Simulation summary

1. metal-insulator-metal stack (amorphous ZrO2, TiN(001) electrodes, O excess of 5.2 atoms/nm²), O atom (bonded to 1 Ti at 1.97 Å and 2 Zr at 2.09 to 2.10 Å; 0.4 Å from the defect's centre; 2.0 Å into the amorphous ZrO2 from the electrode's outer plane) at an O vacancy (2.0 Å into the amorphous ZrO2 from the electrode's outer plane) in a stack: PBEsol ΔSCF on r2SCAN geometries (remark: atoms' shifts narrowly missed their lab check; one small model of the interface; includes a wider rearrangement of the stack; atoms move off their sites; the defect has rebonded away from its first site; the shift's zero is unsure by a few tenths of an eV) ΔBE(O 1s) vs. the defect-free a-ZrO2 average at 3–5.5 Å from the metal 0.35 eV, initial-state term of ΔEB(O 1s) relative to the mean EB at 3–5.5 Å from the metal in defect-free amorphous ZrO2 0.53 eV, O 1s final-state shift relative to the mean line of defect-free amorphous ZrO2 between 3 and 5.5 Å from the metal -0.18 eV
2. reaction AlH3(N(CH3)3)* → AlH2(N(CH3)3)* + H* on Ir(111) precovered with 2.5 Me-amd per nm², 1.61 nm² cell, Me-amd: N,N'-dimethylacetamidinate: RPBE//rev-vdW-DF2 transition-state energy relative to the gas-phase reactant -0.76 eV
3. In-Zn-O in the amorphous phase (In:Zn at. ratio 2:1), O atom (bonded to 2 In and 2 Zn; 3.53 Å from the defect) at interstitial H (charge -1; as a hydroxyl; nearest metals In at 2.2 Å, In at 2.5 Å, Zn at 2.5 Å, In at 2.9 Å and Zn at 3.2 Å): DFT-r2SCAN (remark: not checked against measurements; a learned potential made the glass; it may ionize in a larger cell; metals trap two of the electrons, and in HSE06 such forms are almost never as stable as charge +1; without the cell's charged background, about 0.2 eV higher per unit of positive charge; with the core hole its sign may differ) O 1s BE shift (initial state only) vs. mean O BE of the defect-free film -0.19 eV, initial-state O 1s core-level binding energy shift relative to the same atom in the defect-free structure -0.02 eV
4. reaction Cu(dmap)2(g) + [Al(N(CH3)2)3]2(g) + 3 H2(g) → CuAl2(s) + Hdmap(g) + CH3N(CH3)CH2C(CH3)O(g) + 6 HN(CH3)2(g), Hdmap: 1-dimethylamino-2-propanol, dmap: 1-dimethylamino-2-propoxide: ωB97M-V with measured sublimation enthalpies and rev-vdW-DF2's formation energy of the solid (remark: this method missed its lab check) ΔH_rxn(298 K) 3.19 eV
5. Sc(CH3NCH2) adsorbed on Sc/Si-terminated ScSi(010) (axes c < a < b): rev-vdW-DF2 shortest Sc–Si bond length between adsorbate and surface 2.59 Å, shortest Sc-Sc bond length at the adsorbate/surface interface 3.28 Å, shortest C–Sc bond length between adsorbate and surface 2.46 Å, shortest N–Sc bond length between adsorbate and surface 2.21 Å, r(Sc–C) within the adsorbate 2.23 Å, maximum C-H bond length within the adsorbate 1.12 Å
6. In-Ga-O in the amorphous phase (In:Ga at. ratio 3:1), In atom (bonded to 5 O; to 6 O without the defect; 2.58 Å from the defect) at interstitial H (charge +1; as a hydroxyl; nearest metals Ga at 2.2 Å, In at 2.6 Å, In at 2.6 Å, In at 2.7 Å and In at 2.7 Å): HSE06 on r2SCAN geometries (remark: such values missed their lab check, which had only other elements; a learned potential made the glass) QCC C_Q for In-115 296 MHz
7. In-Ga-O in the amorphous phase (In:Ga at. ratio 1:2), Ga atom (bonded to 4 O; 3.38 Å from the defect) at interstitial H (charge +1; as a hydroxyl; nearest metals Ga at 2.2 Å, Ga at 2.4 Å, Ga at 2.5 Å, In at 2.9 Å and Ga at 3.3 Å): HSE06 on r2SCAN geometries (remark: such values missed their lab check; a learned potential made the glass) nuclear quadrupole coupling constant C_Q of ⁷¹Ga 9.0 MHz
8. Os-Al compound OsAl (Pm-3m, no. 221), vacancy-mediated cobalt diffusion, occupying the Os lattice site, associated with a missing Os atom: DFT-r2SCAN (remark: this method missed its lab check; an upper bound) Q at fixed vacancy concentration 2.72 eV
9. monolayer-H-terminated 4H-SiC(000-1), one H per surface C atom, after adsorbing 2.0 H per nm², removal of one surface atom as CH4(g), 0.98 nm^2 surface supercell: r2SCAN+rVV10 (remark: not checked against measurements; a rebuilt layer, which a real surface needn't reach; an upper bound; on the hexagonally stacked one of this polytype's two terraces) energy required for removal at the least strongly held site found, any ligands being taken from the surface 2.72 eV
10. bare (0001) surface of α-Al2O3, reaction Al* + 3 iPrOH(g) → Al vacancy holding 3 H + Al(OiPr)3(g) at a top Al atom (originally bonded to 3 O), 1.37 nm^2 surface supercell: rev-vdW-DF2//r2SCAN+rVV10 (remark: r2SCAN+rVV10 missed its lab check on which materials etch) overall reaction energy per atom removed -0.48 eV
11. amorphous In2O3 (a-In2O3), O atom (bonded to 4 In; 2.97 Å from the defect) at interstitial H (charge -1; as a hydroxyl; nearest metals In at 2.5 Å, In at 2.6 Å, In at 2.7 Å, In at 2.9 Å and In at 3.0 Å): HSE06 on r2SCAN geometries (remark: such values missed their lab check; a learned potential made the glass; it may ionize in a larger cell; metals trap two of the electrons, and in HSE06 such forms are almost never as stable as charge +1) ¹⁷O QCC (C_Q) -1.36 MHz
12. hydrogen-passivated Si(100)-2×1 surface with a single H on every dimer atom, surface Si atom (bonded to 3 Si, and to V of the adsorbate; 0.1 Å below the adsorbate-free surface's top heavy atom) beside the adsorbed product of the step Si-H* + VOCl3 → Si-VOCl2* + HCl, coverage 0.85 × 10¹⁴ cm⁻²: r2SCAN on r2SCAN+rVV10 geometries (remark: the product may have lower forms) ground-state q_Bader(Si) -0.15 e, Bader atomic charge q(Si) in the core-hole final state, hole charge counted -1.28 e
13. gaseous WCp(CO), name: carbonyl(cyclopentadienyl)tungsten: binary-encounter-Bethe (BEB) theory on G0W0 levels//ωB97X-D3(BJ) (remark: not checked against measurements; a ground state's spin is unsure) peak electron-impact TICS 21.3 Å², electron energy at the ionization cross section maximum 71 eV
14. β-gallium oxide (C2/m, no. 12), O_i-H_i complex, total spin moment of 1 μB in the +2 charge state and 0 μB in the +1 charge state: r2SCAN + one-dimensional multiphonon theory with HSE06 coupling (remark: the pair isn't bound at some charges; other routes probably dominate; such values missed their lab check badly, and real capture can be far faster) electron capture cross-section σn at room temperature via direct multiphonon emission, defect charge q = +2 before capture 2.5e-19 cm²
15. adsorbate-free Mo (110) facet, surface Mo atom (bonded to 2 H and 10 Mo; level with the adsorbate-free surface's top heavy atom) beside reacted SiH3 (split into SiH (on Mo) and 2 × H (on Mo)), coverage 0.89 × 10¹⁴ cm⁻²: r2SCAN on r2SCAN+rVV10 geometries (remark: other products may be lower) ground-state q_Bader(Mo) 0.25 e, Bader atomic charge q(Mo) in the core-hole final state, hole charge counted -0.19 e
16. gas-phase Al(N(CH3)2)3 + NH2 -> Al(CH3NCH2)(N(CH3)2)2 + NH3: r2SCAN-D4//ωB97X-D3(BJ) (remark: the same calculation in ωB97M-V missed its lab check on activation energies; the saddle lies below the separated products) enthalpic barrier at 298 K from infinitely separated reactants along the doublet reaction path -130.4 kJ mol⁻¹